First-principles data

## Cu2In in R3m
r²SCAN results
density: 8.600 g/cm³
mean distance to the nearest neighbour: 2.571 Å
lattice constant a: 2.975 Å
lattice constant c: 18.29 Å
mean distance from the Cu site to its 12 nearest neighbours: 2.796 Å

## MgAg2SiSe4 in Pmn21
r²SCAN results
density: 4.831 g/cm³
mean distance to the nearest neighbour: 2.402 Å
lattice constant a: 7.985 Å
lattice constant b: 7.334 Å
lattice constant c: 6.856 Å
mean distance from the Ag site to its 4 nearest neighbours: 2.657 Å

## β-erbium dihydride, -2% biaxial strain parallel to (110)
GGA-PBEsol results
density: 8.497 g/cm³
mean distance to the nearest neighbour: 2.198 Å
shortest distance from H to its first shell of neighbours: 2.198 Å
longest distance from H to its first shell of neighbours: 2.216 Å
strain normal to the (110) plane: 1.091 %
experiment: unstrained ErH2 (fluorite, Fm-3m): density = 8.36 g/cm³

## Be3Hg2ZnSe6 in P3m1
r²SCAN results
density: 6.126 g/cm³
mean distance to the nearest neighbour: 2.346 Å
lattice constant a: 3.896 Å
lattice constant c: 19.95 Å
mean distance from the Se site to its first shell of neighbours: 2.410 Å

## Rb2Li3I5 in C2/m
GGA-PBEsol results
density: 3.910 g/cm³
mean distance to the nearest neighbour: 2.934 Å
lattice constant a: 15.82 Å
lattice constant b: 4.588 Å
lattice constant c: 10.80 Å
β of the conventional cell: 116.4 °

## Zr2SnN in R-3m
r²SCAN results
density: 7.489 g/cm³
mean distance to the nearest neighbour: 2.483 Å
lattice constant a: 3.309 Å
lattice constant c: 22.10 Å
mean distance from the Zr site to its 3 nearest neighbours: 2.275 Å

## CoPdZn2N in P4/mmm
r²SCAN results
density: 8.518 g/cm³
mean distance to the nearest neighbour: 2.077 Å
lattice constant a: 4.141 Å
lattice constant c: 3.525 Å
mean distance from the Zn site to its 2 nearest neighbours: 2.071 Å

## Ca2CN2BrI in Cm
r²SCAN results
density: 3.250 g/cm³
mean distance to the nearest neighbour: 2.100 Å
lattice constant a: 9.219 Å
lattice constant b: 4.072 Å
β of the conventional cell: 96.13 °
mean distance from the Ca site to its 3 nearest neighbours: 2.458 Å